Compound & System & Theory & Remark & Calculated band gap (counting any defect levels) [eV] \\
\hline
Al-doped m-ZrO$_2$ (P21/c, 6.25% cation substitution, charge-compensating vacancies at 1.56% of O sites, dopants sequentially filling neighboring cation planes normal to the polar-phase b axis) & no external stress, supercell composition Zr$_{30}$Al$_2$O$_{63}$ & r²SCAN+rVV10 & not checked against measurements & 4.08 \\
cubic rocksalt (B1) ZnO with sodium and gallium substituting 25% and 25% of the cations, respectively & stress-free, Zn$_{24}$Na$_{12}$Ga$_{12}$O$_{48}$ SQS supercell, one configuration & HSE06 on r²SCAN+rVV10 geometries & this method missed its lab check & 3.29 \\